We ran HSE06 hybrid DFT on Ga on Si's site next to vanadium (V, which isn't a vacancy) on Si's site in 4H-SiC in P63mc (4H polytype, charge -1, spin 1/2, on the hexagonal site of Si and the quasi-cubic site of Si, about Cs symmetry, nucleus: C with 3 Si at 1.87 Å and 1 V at 1.97 Å, 1.97 Å from the atom with the most spin, mean of 2 alike) and found that its isotropic ¹³C hyperfine coupling a is -17.7 MHz, its axial ¹³C hyperfine coupling b (A∥ = a + 2b) is 0.94 MHz, its net spin on the atom (in its Voronoi cell) is -0.013 electrons, its net s spin on the atom (in its PAW sphere) is -0.003 electrons and its net p spin on the atom (in its PAW sphere) is -0.018 electrons. When vanadium (V, which isn't a vacancy) on C's site in C in Fd-3m (charge -1, spin 1, about Td symmetry, nucleus: C with 4 C at 1.53 to 1.55 Å, 4.38 Å from the atom with the most spin, mean of 12 alike) is calculated with PBEsol on HSE06 geometries, the isotropic ¹³C hyperfine coupling a is 1.63 MHz, the axial ¹³C hyperfine coupling b (A∥ = a + 2b) is 0.22 MHz and the net spin on the atom (in its Voronoi cell) is 0.001 electrons.